Crystal  Space group  System  Theory  Remark  Anisotropic hyperfine constant b of ⁹³Nb (A∥ = a + 2b) [MHz]
monoclinic zirconia  P21/c  Nb–Ge defect pair (Nb_{Zr}–Ge_{Zr}), charge -2, spin 1/2, about C1 symmetry, nucleus: Nb with 7 O at 2.00 to 2.28 Å, part of the defect and with the most spin  DD-PBE0 on HSE06 geometries  transition-metal guests' couplings missed their lab check; the orbital term is left out, and may be large  -94.9
monoclinic hafnium oxide  -  Sn–Nb defect pair (Sn_{Hf}–Nb_{Hf}), charge 0, spin 1/2, about C1 symmetry, nucleus: Nb with 7 O at 1.98 to 2.27 Å, part of the defect and with the most spin  HSE06  transition-metal guests' couplings missed their lab check; the orbital term is left out, and may be large  110
gallium nitride  -  Nb replacing Ga (Nb_{Ga}), charge 0, spin 1, about C3v symmetry, nucleus: Nb with 4 N at 2.06 to 2.16 Å, part of the defect and with the most spin  PBEsol on HSE06 geometries  transition-metal guests' couplings missed their lab check; the orbital term is left out, and may be large  22.0